At the DFT-PBE level, tetragonal Cs2Ag2TiTe4 [P4_2/mcm, No. 132] shows a density ρ of 5.15 g/cm^3 and a cohesive energy of the solid of 3.13 eV atom⁻¹.

According to DFT-PBE, tetragonal Ta4Pt5Sn5 [I-4, No. 82] has a density ρ of 12.40 g/cm^3 and a cohesive energy of the solid of 5.91 eV atom⁻¹.

At the r²SCAN+D4 level, rhombohedral H3SI [R3m, No. 160] shows a density ρ of 3.01 g/cm^3.

According to DFT-PBE, TiN2 [I4/mcm] has a density ρ of 5.02 g/cm^3, an energy relative to competing phases of 414 meV/atom, a cohesive energy of the solid of 6.01 eV atom⁻¹ and an electronic density of states at the Fermi level N(EF) of 0.15 per eV per atom.